Calculated properties

hydroxylated (101) face of α-cristobalite SiO2 with 4.9 OH nm⁻² present as single silanols, band of the antisymmetric C-H stretch of CH3 bonded to C (2 modes per cell) at the reacting site after the step O-H* + Ru(EtCp)(dmpd) → O-Ru(EtCp)* + Hdmpd (dmpd = 2,4-dimethylpentadienyl), supercell cross-section 1.6 nm²
functional: rev-vdW-DF2
remark: not checked against measurements; the product may have lower forms
infrared intensity (per cell, field normal to the surface): 3.0 km/mol

the gas-phase dissociative ionization e⁻ + B(CO) → B⁺ + CO + 2 e⁻
functional: ωB97M-V//ωB97X-D3(BJ)
remark: not checked against measurements
thermochemical threshold energy at 0 K: 9.19 eV

zinc-blende indium(III) arsenide, F at the As position, net charge +2, off-centre F in the optimised geometry
functional: HSE06
on-site force constant of F (softest direction): 1.3 eV/Å²
on-site force constant of F (intermediate direction): 2.4 eV/Å²
on-site force constant of F (stiffest direction): 5.6 eV/Å²

5-layer WSe2 with AbA BcB AbA BaB AcA stacking, stacking listed bottom to top, anions in uppercase
functional: HSE06 on r2SCAN+rVV10 geometries
remark: not checked against measurements
valence band maximum relative to the vacuum above (at Γ): -5.271 eV
share of the valence band maximum on layer 1 from the bottom: 7 %
share of the valence band maximum on layer 2 from the bottom: 32 %
share of the valence band maximum on layer 3 from the bottom: 35 %
share of the valence band maximum on layer 4 from the bottom: 20 %
share of the valence band maximum on layer 5 from the bottom: 5 %

the gas-phase dissociative ionization e⁻ + GeCl2(NCMe) → GeCl2 + MeCN⁺ + 2 e⁻, NCMe: acetonitrile
functional: ωB97M-V//ωB97X-D3(BJ)
remark: not checked against measurements
thermochemical threshold energy at 0 K: 12.34 eV

tungsten mononitride in Pm-3m, Ag dissolved, element-rich limits at μi = μi(pure element) or where a vacancy formation energy reaches zero, other compounds neglected
functional: PBEsol on r2SCAN geometries
remark: not checked against measurements
equilibrium activation energy of diffusion as an interstitial, from its most stable site (W-rich): 4.49 eV
equilibrium activation energy of diffusion as an interstitial, from its most stable site (N-rich): 5.16 eV

(10-14) CoCl2, reaction Co* + 2 Cl* + pyridine(g) → Co vacancy + CoCl2(py)(g) (py = pyridine) at a top Co atom (originally bonded to 5 Cl), 1.49 nm^2 surface supercell
functional: HSE06-D3(BJ)//r2SCAN+rVV10
remark: not checked against measurements
overall reaction energy per atom removed: 1.64 eV

IGZO in P2/m, Fe at the Ga position, Ga and Zn ordered in rows, charge +1, spin 2, about Cs symmetry, nucleus: In with 6 O at 2.13 to 2.33 Å, 3.66 Å from the atom with the most spin, mean of 2 alike
functional: HSE06
net spin on the atom (in its Voronoi cell): 0.003 electrons
net s spin on the atom (in its PAW sphere): 0.001 electrons
net p spin on the atom (in its PAW sphere): 0.002 electrons

the gas-phase ion-pair formation e⁻ + WF5(NHMe) → WF5⁻ + NHMe⁺ (rearranged) + e⁻
functional: r2SCAN-D4//ωB97X-D3(BJ)
remark: not checked against measurements
thermochemical threshold energy at 0 K: 7.50 eV

surface reaction Al(N(CH3)2)3(ads) + ScI3(ads) → Al(N(CH3)2)3I(ads) + ScI2(ads) on Al/Sc-terminated Al3Sc(111)
functional: r2SCAN+rVV10//rev-vdW-DF2
remark: this method puts whole depositions too far uphill
reaction energy (each species adsorbed separately): 0.95 eV

NO3⁻ binding to [Al(H2O)6]³⁺ in water (giving [Al(NO3)(H2O)5]²⁺ + H2O), ligand, in any protonation state: nitrate
functional: LC-ωPBE-D3(BJ)/SMD//B3LYP-D4 with no outer waters
remark: the same calculation in ωB97M-V/SMD missed its lab check; the method's mean absolute error on like measurements is 8.8 log units
log10 of the binding constant at 25 °C: 2.0

otherwise H-covered Ge(001)-2×1, reaction NH3(g) → NH2* + H* (dissociative adsorption) at the two atoms of one dimer (bare Ge and bare Ge), 2.56 nm² cell
functional: transition-state theory on RPBE//r2SCAN+rVV10
remark: r2SCAN+rVV10 missed its lab check on barriers
log10 of the rate of crossing the barrier in s⁻¹ (from the gas at 1 Torr, per free site, 300 °C): -3.2
log10 of the rate of crossing the barrier in s⁻¹ (from the gas at 1 Torr, per free site, 400 °C): -2.4
log10 of the rate of crossing the barrier in s⁻¹ (from the gas at 1 Torr, per free site, 500 °C): -1.8
log10 of the rate constant of crossing the barrier in s⁻¹ (from the adsorbed state, 300 °C): 2.0
log10 of the rate constant of crossing the barrier in s⁻¹ (from the adsorbed state, 400 °C): 3.5
log10 of the rate constant of crossing the barrier in s⁻¹ (from the adsorbed state, 500 °C): 4.6

adsorbate-free Si0.75Ge0.25(001)-(2×1), reaction SiH2Cl2(g) → SiHCl2* + H* (dissociative adsorption) at the two atoms of one dimer (bare Si and bare Si), periodic surface cell, 2.41 nm²
functional: r2SCAN+rVV10
remark: one random arrangement of the alloy
length of the new Si-Si bond in the product: 2.32 Å
length of the new H-Si bond in the product: 1.49 Å

the gas-phase dissociative electron attachment e⁻ + TeCl(SH) → TeCl⁻ + SH
functional: ωB97M-V//ωB97X-D3(BJ)
remark: not checked against measurements
thermochemical threshold energy at 0 K: -0.12 eV

V_Hf center (V = vanadium) in free-standing monolayer HfSe2 (1T polytype)
functional: r2SCAN+rVV10
remark: depends on the cell's size; not checked against measurements
formation energy when neutral (from bcc V and hcp Hf): 2.59 eV

amorphous Al2O3 film surface with an areal OH density of 7.2/nm², reaction O-H* + RuCpEt(CO)2 → O-Ru(C5H5)(CO)2* + C2H6 (RuCpEt(CO)2 = dicarbonyl(cyclopentadienyl)(ethyl)ruthenium), simulation cell cross-section 1.11 nm²
functional: r2SCAN+rVV10
remark: one patch of a glass that a learned potential made; the slab has a lower form
length of the new Ru-O bond in the product: 2.07 Å

rocksalt-structured MgO, fully strained (001)-oriented film on VN, I4/mmm symmetry, pseudocubic axes a ≤ b
functional: LDA
remark: not checked against measurements
lattice constant a: 4.045 Å
lattice constant b: 4.045 Å
lattice constant c: 4.235 Å
volume per formula unit: 17.32 Å³

gas-phase dissociative electron attachment e⁻ + MoCp2Me → MoCp2 + CH3⁻
functional: r2SCAN-D4//ωB97X-D3(BJ)
remark: not checked against measurements
thermochemical threshold energy at 0 K: 1.80 eV

gaseous WH6⁺, doublet, rearranged, cation of: tungsten hexahydride
functional: ωB97X-D3(BJ)
shortest W-H distance: 1.683 Å

reaction Al(CH3)3* → Al(CH3)2* + CH3* on Al/Ni-terminated NiAl(110) precovered with 3.7 (Cp) per nm², cell cross-section 1.64 nm^2
functional: harmonic transition-state theory on r2SCAN+rVV10//rev-vdW-DF2
remark: the same calculation in rev-vdW-DF2 missed its lab check on clean surfaces' barriers; the barrier may be too high, as the path starts above the reactants' lowest state; the saddle has no imaginary mode on a rigid slab; the saddle is mainly another motion than the bond's breaking; may be too fast, as any rise to the separated fragments isn't counted
log10 of the reaction probability per collision from the gas (300 °C, if the layer doesn't block it): -12.7

SiBrCl3 adsorbed on Si/Ti-terminated C54-TiSi2(131) (axes a < b < c)
functional: rev-vdW-DF2
remark: this method missed its lab check
adsorption energy (negative if bound): -0.93 eV
formation energy (against HCl(g), SiH4(g), HBr(g) and H2(g)): -4.04 eV

(CH)_S in free-standing monolayer 2H-MoS2
functional: r2SCAN+rVV10
most stable charge with Fermi level in mid gap: -1 e

gaseous InMe(NH2), name: amido(methyl)indium
functional: ωB97M-V//ωB97X-D3(BJ)
In 5p share of the orbital emptied by vertical ionization: 33 %
In 5s share of the orbital emptied by vertical ionization: 32 %
C 2p share of the orbital emptied by vertical ionization: 15 %
N 2p share of the orbital emptied by vertical ionization: 6 %
share of the orbital emptied by vertical ionization that lies outside the free atoms' occupied shells: 7 %
root-mean-square radius of the orbital emptied by vertical ionization: 1.9 Å

Ir(111) with 3.9 O per nm² on its terrace, etch step *IrO2 + *O → IrO3(g) (the Ir is an adatom, and takes O from the terrace), 1.02 nm² cell
functional: transition-state theory on rev-vdW-DF2//r2SCAN+rVV10
remark: not checked against measurements; a higher saddle may lie on the way; its electronic state is in doubt; the products lie above the transition state
log10 of the rate constant of crossing the barrier in s⁻¹ (25 °C): -4.2
log10 of the rate constant of crossing the barrier in s⁻¹ (250 °C): 3.2
log10 of the rate constant of crossing the barrier in s⁻¹ (600 °C): 7.1